DFT results

compound & symmetry & method & bulk modulus B0 [GPa] \\
\hline
Ge2MgPtSr & I-4m2, #119 & PET-OMat-S (machine-learned potential) & 69 \\